Simulation summary

formula & symmetry & system & functional & result \\
\hline
hexagonal Ca$_2$PdCuP$_2$ & P-6m2 & - & PBEsol & formation energy from the elements -0.98 eV atom⁻¹ \\
triclinic SrCuAgGeS$_3$Se & P1 & pressure: 2 GPa & PBEsol & computed lowest direct bandgap 0.729 eV \\